Computed values

We ran r2SCAN+rVV10 on a Cl atom (in Cl4Mo; bonded to Mo, and to 3 Mo of the surface) of reacted MoCl5 (split into Cl4Mo (on Mo and O) and Cl (on Mo)) on Mo(110) surface with a 1/2 ML (2×1) oxygen overlayer in threefold sites (θ = 0.89 nm⁻²) (remark: other products may be lower) and found that its internuclear distance of the chlorine-molybdenum bond is 2.63 Å, its length of the shortest bond from chlorine to surface molybdenum is 2.64 Å, its longest adsorbate–surface Cl–Mo bond is 2.92 Å and its z coordinate relative to the highest non-hydrogen atom of the slab without adsorbate is 1.0 Å. When the initially bare amorphous Al$_2$O$_3$ surface at an adsorbed HCl coverage of 0.9 nm⁻² (lateral cell area of 1.11 nm²) is calculated with rev-vdW-DF2//r2SCAN+rVV10 (remark: a rebuilt layer, which a real surface needn't reach; one patch of a glass that a learned potential made), the ΔE$_{vac}$ vs. the unmodified surface (referenced to the potential deep in the slab) is 0.27 eV. We ran transition-state theory on rev-vdW-DF2//r2SCAN+rVV10 on the reaction Si2H6(g) → SiH3* + SiH3* (dissociative adsorption) at two top atoms that surface each other across a trough (bare Si and bare Si) on otherwise H-passivated Si(110) surface (1.25 nm² slab cell) (remark: r2SCAN+rVV10 missed its lab check on barriers; a barrierless path may exist) and found that its lg(r/s⁻¹) per free surface site, gas → TS, 1 Torr, 400 °C is 1.6, its lg(r/s⁻¹) per free surface site, gas → TS, 1 Torr, 600 °C is 1.8, its lg(r/s⁻¹) per free surface site, gas → TS, 1 Torr, 800 °C is 2.0, its lg(r/s⁻¹) per free surface site, gas → TS, 1 Torr, 1000 °C is 2.2, its log10(k/s⁻¹) from the adsorbed state at 400 °C is 9.0 and its log10(k/s⁻¹) from the adsorbed state at 600 °C is 9.5. When the gas-phase dissociation GaMe2F⁻ → GaMeF⁻ + CH3 is calculated with ωB97M-V//ωB97X-D3(BJ) (remark: not checked against measurements), the D(0 K) is 1.71 eV. When a free-standing (001) slab of polar orthorhombic (Pca21) ZrO$_2$ with 6 cation layers (polar along c, each face with 1 NH in place of 1 O per 27 Å² surface cell, polarity labels refer to the as-cut slab) is calculated with PBEsol on r2SCAN+rVV10 geometries (remark: not checked against measurements; the film left that phase as it relaxed, and what it became depends on the search), the slab excess energy over the bulk crystal and isolated NH$_3$ and H$_2$O at 0 K, divided by the combined area of both faces is 2.031 J m⁻² and the formation energy relative to bulk monoclinic P21/c and gas-phase NH$_3$ and H$_2$O at 0 K is 616.3 meV per cation. When substitutional C on the In site in cubic In$_3$AlAs$_4$ [P-43m] (chemically ordered alloy, elemental reservoirs (Δμ$_i$ = 0 for all species)) is calculated with HSE06 (remark: not checked against measurements), the defect formation energy E^f for a mid-gap Fermi level is 4.83 eV, the equilibrium charge state for a mid-gap Fermi level is 1 e and the formation energy at the VBM for charge state +1 is 4.32 eV. When the gas-phase protonolysis TS for IrF$_6$ + HCl → IrClF$_5$ + HF (quartet path, step 2 of 2) is calculated with ωB97X-D3(BJ), the magnitude of the imaginary vibrational frequency is 144 cm^-1, the Hirshfeld fragment charge (first reactant) is -0.25 e and the net spin population on the first reactant fragment is 2.08. When [Sb(OH)$_4$]⁻(aq) + Cl⁻(aq) + H⁺(aq) ⇌ [SbCl(OH)$_3$]⁻(aq) + H$_2$O is calculated with LC-ωPBE-D3(BJ)/SMD//B3LYP-D4 with no outer waters and a literature proton hydration energy (remark: not checked against measurements, and ωB97M-V/SMD's mean absolute error on binding constants is 8.1 log units), the base-10 logarithm of the equilibrium constant at 25 °C is 20.0. We ran rev-vdW-DF2//r2SCAN+rVV10 on the etch step *TaCl3 + *Cl → TaCl4(g) (the Ta is an adatom, and takes Cl from the terrace) on Ta(110) with a terrace Cl coverage of 3.3 nm⁻² (lateral cell area of 1.23 nm²) (remark: not checked against measurements) and found that its reaction energy to the adsorbed product in its lowest form found is 0.35 eV. We ran PBEsol ΔSCF on HSE06 geometries on a Hf atom (bonded to 5 O at 1.90 to 2.14 Å; 2.4 Å from the defect's centre; 0.6 Å into the amorphous HfO2 from the interface) at an O vacancy (charge +2; 2.7 Å into the amorphous HfO2 from the interface) in a stack of amorphous HfO2 on amorphous SiO2 (remark: atoms' shifts narrowly missed their lab check; one small model of the interface; includes a wider rearrangement of the stack; the frozen core made Hf's shifts 21% too large in test molecules) and found that its E$_B$ − ⟨E$_B$⟩ for Hf 4f (average taken inside the amorphous HfO$_2$ without the defect) is 0.64 eV, its initial-state contribution to the Hf 4f core-level shift relative to the mean line position inside defect-free amorphous HfO$_2$ is 0.38 eV and its core-hole relaxation contribution to the Hf 4f chemical shift vs. the defect-free a-HfO$_2$ interior average is 0.26 eV. When dissociation of adsorbed Al(C$_2$H$_5$)$_3$Cl into adsorbed Al(C$_2$H$_5$)$_3$ and an adsorbed Cl atom on Al-terminated γ-TiAl(110) is calculated with rev-vdW-DF2 (remark: this method puts whole depositions too far uphill), the reaction energy for separately adsorbed reactants and products is -0.02 eV. When an O atom (bonded to 5 In at 2.18 to 2.58 Å) in amorphous In-Zn mixed oxide with a molar In-to-Zn ratio of 5:1 (pristine, quenched model 1) is calculated with r2SCAN with semicore states (remark: such values missed their lab check; a learned potential made the glass), the ¹⁷O QCC (C_Q) is -1.78 MHz. We ran ωB97M-V//ωB97X-D3(BJ) on gaseous SiPhF3 (name: trifluoro(phenyl)silane) (remark: the ion is at best metastable) and found that its proportion of C 2p character in the extra electron's orbital in the optimised anion structure is 86 %, its proportion of Si 3p character in the extra electron's orbital in the optimised anion structure is 7 %, its excess-electron MO fraction outside the free atoms' occupied AO shells (optimized anion) is 5 % and its √⟨r²⟩ of the excess-electron orbital at the anion's equilibrium structure is 2.2 Å. We ran transition-state theory on ωB97M(2)//PBE0-D3(BJ) on the gas-phase reaction AlMe2(NHiPr) → AlHMe2 + HN=CMe2 (remark: not checked against measurements; the saddle lies below the separated products) and found that its log10 of the high-pressure-limit unimolecular rate constant k∞ in s⁻¹ at 200 °C is -3.0, its log10 of the high-pressure-limit unimolecular rate constant k∞ in s⁻¹ at 300 °C is -0.1 and its log10 of the high-pressure-limit unimolecular rate constant k∞ in s⁻¹ at 400 °C is 1.9. We ran r2SCAN ΔSCF on an O atom (neighbours Ga at 1.96 Å (which has 5 O), In at 2.05 Å (5 O), In at 2.09 Å (6 O)) in amorphous InGaZnO_x (In/Ga/Zn molar ratio 2/3/1) (pristine, quenched model 2) (remark: not checked against measurements; a learned potential made the glass) and found that its O 1s core-level binding energy shift relative to the O average in the defect-free film is -0.72 eV. When gaseous OsO3F⁻ (singlet, anion of: fluorotrioxoosmium) is calculated with ωB97X-D3(BJ), the charge on the Os atom from Hirshfeld population analysis (HPA) is 0.51 e, the algebraically smallest Hirshfeld charge of an individual oxygen atom is -0.39 e, the most positive oxygen Hirshfeld atomic charge is -0.37 e and the charge on the F atom from Hirshfeld population analysis (HPA) is -0.36 e. When the reaction Si-CH3 + H2S → Si-SH + CH4 of one molecule with one Si-CH3 bond in non-crystalline SiCN hydrogenated to 39 at.% H (cell formula Si$_{36}$N$_{22}$C$_{28}$H$_{54}$) (one typical site, d(Si–C) = 1.85 Å, ∠Si–C–X = 110°, 111° and 111° to this bond, attacked Si coordination 1 H + 2 N + 1 C, leaving C coordination 3 H + 1 Si) is calculated with transition-state theory on r2SCAN+rVV10 (remark: not checked against measurements; the glass is a bond-switching model; may be several orders of magnitude too high; no tunnelling or back reaction), the decadic logarithm of the rate coefficient in s⁻¹ for a molecule in the site neighbouring the bond at 25 °C is -31.2 and the log10 per-bond rate (s⁻¹, equilibrated with 1 bar of gas, 25 °C) is -31.3. We ran ωB97M(2)//PBE0-D3(BJ) on the gas-phase reaction TeMe2 + H2O → TeMe(OH) + CH4 (remark: not checked against measurements) and found that its ΔrH(298 K) is 13.2 kJ mol⁻¹. We ran r²SCAN on W substituted at the Hf position in non-crystalline Hf$_{41}$Si$_{11}$N$_{48}$ (averaged over sites) (remark: not checked against measurements; a learned potential made the glass; sites were chosen for an easy hop of the host's atom) and found that its energy gained on bringing a Hf vacancy from far away to a neighbouring site is -0.38 eV. We ran rev-vdW-DF2 on SiCl on W(110) (simulation cell of 1.14 nm² in the surface plane) (remark: a forced packing, past saturation) and found that its Ē_f per adsorbate (θ = 12.3 nm⁻², zero of energy: SiH$_4$(g), HCl(g), H$_2$(g)) is -1.56 eV and its Ē_f per adsorbate (θ = 14.1 nm⁻², zero of energy: SiH$_4$(g), HCl(g), H$_2$(g)) is -0.82 eV. We ran ωB97X-D3(BJ) on gaseous BMe3(NCMe) (name: (acetonitrile)trimethylboron) and found that its distance from central B to ligand C is 1.620 Å, its distance between B and N is 1.666 Å, its θ_C-B-C is 114 deg and its angle C-B-N is 104 deg. When the reaction Ru(EtCp)2 → Ru(EtCp)* + EtCp* (Ru(EtCp)2 = bis(ethylcyclopentadienyl)ruthenium) on native oxide of Co metal (wurtzite CoO(0001) model, 5.7 bridging OH groups per nm²) (surface cell area 1.40 nm², p = 10 Pa) is calculated with transition-state theory on r2SCAN+rVV10 (remark: this method missed its lab check on sticking probabilities; a lower path may exist; the saddle covers only part of the step; with estimated vibrations), the log10 A (s⁻¹), reaction from the adsorbed state, 250 °C is 12.9 and the log10 of the forward rate constant from the adsorbed state (s⁻¹) at 250 °C is -9.2. We ran rev-vdW-DF2 on an ordered monolayer of the phosphonic acid C18H39O3P (R-PO(OH)2 → RPO3* + H2, R = octadecyl) on unfunctionalized TiN(100) (Γ = 3.2 molecules nm⁻², 2/cell) (remark: this kind of calculation missed its lab check; such changes were mostly too negative) and found that its coating-induced work function change is 0.71 eV. We ran PBEsol on the perovskite polymorph of SrTiO$_3$ ((111) film at +2% biaxial strain, space group Cc, pseudocubic axes a ≤ b ≤ c, single domain at 0 K and fixed strain) (remark: the same calculation in r2SCAN+rVV10 missed its lab check; functionals give different space groups; seems to include a switch that may be irreversible; the cell is polar, so this may be a frozen ferroelectric's response; r2SCAN+rVV10 missed a lab check of how strain shifts anatase's soft mode; omits the quantum motion that keeps real SrTiO3 non-polar) and found that its change in out-of-plane polarization from 0 to 1 MV/cm, for the softer sign of the field is 28.26 μC/cm² and its ESD (1 MV/cm, field normal to film, softer sense) is 14.50 J/cm³. When an O atom (bonded to 2 In and 1 Ga; 3.10 Å from the defect) at an O vacancy holding one H (charge +1; as H on metal; the missing O was bonded to 3 In; nearest metals In at 1.8 Å, In at 2.2 Å, In at 2.3 Å, In at 3.2 Å and In at 3.6 Å) in amorphous InGaZnO_x (In/Ga/Zn molar ratio 10/1/1) is calculated with r²SCAN (remark: not checked against measurements; a learned potential made the glass; without the cell's charged background, about 0.2 eV higher per unit of positive charge; with the core hole its sign may differ), the initial-state O 1s core-level shift (CLS) from the mean O binding energy in the defect-free film is 0.24 eV and the initial-state ΔBE(O 1s) vs. the same atom without the defect is 0.09 eV. We ran PBE0-D3(BJ) on the gas-phase reaction Sn(OtBu)4 + HF → SnF(OtBu)3 + tBuOH (remark: not checked against measurements) and found that its ΔrH(298 K) is -23.8 kJ mol⁻¹ and its molar reaction entropy Δ_rS_m at 298 K and 1 bar is 53 J/(mol K). When B at the Σ5 (310)[001] symmetric tilt grain boundary in fcc Cu (interstitial, 2.47 solute atoms per nm²) is calculated with LAK + Landauer transport (remark: the same calculation in r2SCAN missed its lab check on pure metals' clean boundaries; may not be converged), the Δγ$_{GB}$ (specific resistance change from the clean GB) is 0.082 fΩ m², the areal resistance is 0.239 fΩ m², the average electron reflection coefficient is 21.4 % and the area-normalised Landauer conductance, G/A is 0.8967 ×10¹⁵ S/m². When a pair of neutral C and Sc atoms in vacuum (pair energy minus the sum of the isolated-atom energies, lowest state found) is calculated with scalar-relativistic LDA (remark: not checked against measurements), the interaction energy at a separation of 0.35 Å is 822.5 eV, the interaction energy at a separation of 0.4 Å is 591.9 eV, the interaction energy at a separation of 0.45 Å is 440.5 eV, the interaction energy at a separation of 0.5 Å is 334.7 eV, the interaction energy at a separation of 0.6 Å is 193.1 eV and the interaction energy at a separation of 0.7 Å is 107.4 eV. We ran r2SCAN-D4//ωB97X-D3(BJ) on fragmentation of a free Zn(NiPr$_2$) molecule into Zn⁺ + NiPr$_2$⁻ by inelastic electron scattering (remark: not checked against measurements) and found that its thermodynamic threshold (T = 0 K) is 9.33 eV. When substitutional B on the C site in zinc blende SiC (lowest formation energy configuration for each q) is calculated with HSE06 (remark: the spin is unsure; not checked against measurements), the (+1/0) charge transition level above the VBM at -1.5% hydrostatic volume change is 0.177 eV, the (+1/0) charge transition level above the VBM at +1.5% hydrostatic volume change is 0.169 eV, the (+1/0) transition level above the valence band maximum under -2% biaxial (001) in-plane strain, for the lowest-energy orientation is 0.179 eV and the (+1/0) charge transition level above the VBM at +1% strain under uniaxial stress along [110], most favorable defect orientation is 0.152 eV. When the formation of [RhH(SiH$_3$)(acac)(CO)] by gas-phase oxidative addition of SiH$_4$ to [Rh(acac)(CO)] (acac: acetylacetonate) is calculated with ωB97X-D3(BJ), the atomic charge of Rh in the first reactant from Hirshfeld population analysis is 0.26 e, the separation between the Si and H atoms of the second reactant's reacting bond is 1.48 Å, the Mayer bond order (MBO) of the reactive Si–H bond in the second reactant is 0.96 and the silicon partial charge in reactant 2 (Hirshfeld scheme) is 0.29 e. When the reaction C6H6N* + H* → aniline at a full inhibitor layer of aniline (bound by aniline + OH* → C6H6N* + H2O; 2.7 per nm²) on amorphous TiO2 with 4.1 OH per nm² (1.46 nm² cell) is calculated with transition-state theory on r2SCAN+rVV10 (remark: this method missed its lab check on layers' densities and losses; one patch of a glass that a learned potential made; the loss may only thin the layer), the log₁₀ of the net reaction rate per surface site (s⁻¹) at 150 °C, side reactions ignored is 2.7, the log₁₀ of the net reaction rate per surface site (s⁻¹) at 250 °C, side reactions ignored is 5.7, the log₁₀ of the net reaction rate per surface site (s⁻¹) at 350 °C, side reactions ignored is 7.6 and the log₁₀ of the net reaction rate per surface site (s⁻¹) at 450 °C, side reactions ignored is 8.9.